Computed values

With DFT (r2SCAN), we obtain for Mg2Pd3Si (space group No. 166) a volume-normalized absorption cross section of a small nanosphere in water (400–700 nm) of 21 μm²/μm³ and a volume-normalized absorption cross section of a small nanosphere in water (700–1350 nm) of 3.9 μm²/μm³.
Calculations on Cu2FeAl (space group No. 123) with DFT (r2SCAN) yield a volume-normalized absorption cross section of a small nanosphere in water (400–700 nm) of 16 μm²/μm³ and a volume-normalized absorption cross section of a small nanosphere in water (700–1350 nm) of 3.8 μm²/μm³.
Calculations on La2IrCu3Sn4 (space group No. 115) with DFT (r2SCAN) yield a volume-normalized absorption cross section of a small nanosphere in water (400–700 nm) of 19 μm²/μm³ and a volume-normalized absorption cross section of a small nanosphere in water (700–1350 nm) of 6.2 μm²/μm³.
Calculations on GaTh5Se4 (space group I4/m) with r²SCAN+rVV10 yield a volume-normalized absorption cross section of a small nanosphere in water (400–700 nm) of 29 μm²/μm³ and a volume-normalized absorption cross section of a small nanosphere in water (700–1350 nm) of 8.2 μm²/μm³.
With DFT (r2SCAN), we obtain for HfTiMoZn (space group No. 99) a volume-normalized absorption cross section of a small nanosphere in water (400–700 nm) of 11 μm²/μm³ and a volume-normalized absorption cross section of a small nanosphere in water (700–1350 nm) of 5.9 μm²/μm³.
With DFT (r2SCAN), we obtain for YIr3Zn2 (space group No. 191) a volume-normalized absorption cross section of a small nanosphere in water (400–700 nm) of 20 μm²/μm³ and a volume-normalized absorption cross section of a small nanosphere in water (700–1350 nm) of 3.2 μm²/μm³.
With DFT (r2SCAN), we obtain for NiCu (space group No. 129) a volume-normalized absorption cross section of a small nanosphere in water (400–700 nm) of 18 μm²/μm³ and a volume-normalized absorption cross section of a small nanosphere in water (700–1350 nm) of 3.7 μm²/μm³.
Calculations on SrPdGa4 (space group No. 63) with DFT (r2SCAN) yield a volume-normalized absorption cross section of a small nanosphere in water (400–700 nm) of 15 μm²/μm³ and a volume-normalized absorption cross section of a small nanosphere in water (700–1350 nm) of 3.2 μm²/μm³.
With DFT (r2SCAN), we obtain for Cu3Ag (space group No. 129) a volume-normalized absorption cross section of a small nanosphere in water (400–700 nm) of 29 μm²/μm³ and a volume-normalized absorption cross section of a small nanosphere in water (700–1350 nm) of 1.1 μm²/μm³.
With DFT (r2SCAN), we obtain for Zr3Pt4Si4 (space group Immm) a volume-normalized absorption cross section of a small nanosphere in water (400–700 nm) of 11 μm²/μm³ and a volume-normalized absorption cross section of a small nanosphere in water (700–1350 nm) of 4.3 μm²/μm³.
Calculations on ScTiGa6 (space group No. 123) with DFT (r2SCAN) yield a volume-normalized absorption cross section of a small nanosphere in water (400–700 nm) of 11 μm²/μm³ and a volume-normalized absorption cross section of a small nanosphere in water (700–1350 nm) of 5.0 μm²/μm³.
Calculations on BiTh2N2 (space group I4/mmm) with DFT (r2SCAN) yield a volume-normalized absorption cross section of a small nanosphere in water (400–700 nm) of 4.0 μm²/μm³ and a volume-normalized absorption cross section of a small nanosphere in water (700–1350 nm) of 19 μm²/μm³.
With DFT (r2SCAN), we obtain for Nb5Pd4Si4 (space group I4/m) a volume-normalized absorption cross section of a small nanosphere in water (400–700 nm) of 14 μm²/μm³ and a volume-normalized absorption cross section of a small nanosphere in water (700–1350 nm) of 4.9 μm²/μm³.
Calculations on Ba3Ga2Si3 (space group No. 63) with DFT (r2SCAN) yield a volume-normalized absorption cross section of a small nanosphere in water (400–700 nm) of 11 μm²/μm³ and a volume-normalized absorption cross section of a small nanosphere in water (700–1350 nm) of 4.3 μm²/μm³.
With DFT (r2SCAN), we obtain for HfNiRhCu (space group Pmmm) a volume-normalized absorption cross section of a small nanosphere in water (400–700 nm) of 8.4 μm²/μm³ and a volume-normalized absorption cross section of a small nanosphere in water (700–1350 nm) of 1.7 μm²/μm³.
With DFT (r2SCAN), we obtain for Y5Sn3Ge (space group P63/mcm) a volume-normalized absorption cross section of a small nanosphere in water (400–700 nm) of 17 μm²/μm³ and a volume-normalized absorption cross section of a small nanosphere in water (700–1350 nm) of 6.2 μm²/μm³.